Calculated properties

formula  space group  system  method  remark  E_form [eV]
SrAg6F8  R-3  neutral vacancy on the F sublattice (V_F) (7-fold site), 30-atom cell, μ_i = μ_i(pure element)  TM  doubtful: it includes the strain energy of another functional's geometry  2.36
Pd9AgBi2  P4/mmm  neutral O interstitial defect (O_i), 24-atom cell, μ_i = μ_i(pure element)  DFT (r2SCAN)  -  0.91